DFT results

GeTiO4 [Cmmm], on the lattice of GeSiO4 | r²SCAN | conduction-band effective mass: 0.74 mₑ